{"compound": "H interstitial near the amorphous Al2O3/amorphous InGa3Zn2O8 interface", "system": "2.6 Å from interface 1 in a-Al2O3, bonded to 1 O for q = +1 and to 1 Al for q = -1", "method": "HSE06", "remark": "one site in one model; a metastable level; this method missed its lab check", "transition level above valence band of amorphous InGa3Zn2O8 (0/-1) [eV]": 2.33, "transition level below conduction band of amorphous InGa3Zn2O8 (0/-1) [eV]": 0.53, "transition level above valence band of amorphous Al2O3 (0/-1) [eV]": 2.03, "transition level below conduction band of amorphous Al2O3 (0/-1) [eV]": 3.41}
{"compound": "interstitial Cl in amorphous In-Ga-Zn oxide (In:Ga:Zn = 10:1:1)", "system": "at a site where it rests at charge -1 as a chloride ion, with Cl bonded to In at 2.68 Å, In at 2.75 Å, In at 2.82 Å, Fermi level at the conduction band minimum, against ½Cl2", "method": "HSE06", "remark": "a learned potential made the glass; not checked against measurements; one site in one model", "formation energy (charge -1) [eV]": -0.18}
{"compound": "reaction Ru(CH2CHCHCH2)(PhEt)* + O* → Ru(CH2CHCHCH)(PhEt)* + OH* on Ru(10-11)", "system": "PhEt: ethylbenzene", "method": "harmonic transition-state theory on RPBE//rev-vdW-DF2", "log10 of the forward rate constant in s⁻¹ (200 °C, per site at unit coverages)": -2.4, "log10 of the forward rate constant in s⁻¹ (300 °C, per site at unit coverages)": 0.4, "log10 of the forward rate constant in s⁻¹ (400 °C, per site at unit coverages)": 2.3, "log10 of the backward rate constant in s⁻¹ (300 °C, per site at unit coverages)": 5.3}
{"compound": "O-terminated TiN(111) with 1 ML O on the sites of the next N layer and H on 1/3 of the O atoms", "system": "reaction C5H13O2Si* + H* → C3H8 + C2H6O2Si* at a full inhibitor layer of trimethoxy(propyl)silane (bound by Si(nPr)(OMe)3 + H* → SiC5H13O2* + CH4O; 1.8 per nm²), 1.62 nm² periodic slab model", "method": "RPBE//r²SCAN+rVV10", "remark": "r2SCAN+rVV10 missed its lab check on layers' densities and losses", "reaction energy (to the separated products) [eV]": -0.58}
{"compound": "[MoO2(C6H5O)(OH)(H2O)2]⁰(aq)", "system": "distorted octahedral, singlet, ligand bound by 1 phenolic O; ligand, in any protonation state: phenolate", "method": "B3LYP-D4/C-PCM with no outer waters", "O-H bond length of the most positive H [Å]": 0.971, "zero-point energy [kJ/mol]": 428.2, "coordination number of Mo": 6}
{"compound": "ZrO2(-111) (monoclinic, hydroxylated, bridging OH at 4.5 nm⁻²)", "system": "C atom (bonded to H and 2 C; one of 3 alike) of intact adsorbed pyridine, 0.75 nm⁻² coverage", "method": "r²SCAN+rVV10", "bond length C-H [Å]": 1.08, "shortest bond length C-C [Å]": 1.38, "longest bond length C-C [Å]": 1.39, "height above the adsorbate-free surface's top heavy atom [Å]": 3.0}
{"compound": "Cu_1 on Pd(110)", "method": "transition-state theory on RPBE with PBEsol's prefactor", "remark": "the same calculation in r2SCAN+rVV10 missed its lab check on barriers; the slab's magnetism may be an artefact", "rate per path of hopping in the second easiest direction (25 °C) [s⁻¹]": 3.8e-06, "rate per path of hopping in the second easiest direction (100 °C) [s⁻¹]": 0.016, "rate per path of hopping in the second easiest direction (250 °C) [s⁻¹]": 210, "rate per path of hopping in the second easiest direction (400 °C) [s⁻¹]": 39000}
{"compound": "AlH2F adsorbed on Al-terminated Al3Ta(110)", "method": "RPBE//rev-vdW-DF2", "remark": "the same calculation in rev-vdW-DF2 missed its lab check", "adsorption energy (negative if bound) [eV]": -1.58, "formation energy (against Al(s), HF(g) and H2(g)) [eV]": -1.99}